DFT results

orthorhombic BaSr<sub>3</sub>O<sub>3</sub> (space group Imm2) by DFT-HSE06 -> V/N 27.7 Å^3/atom